[PBEsol] Hg8SeTe7 (P-42m): V/N = 33.8 Å³ per atom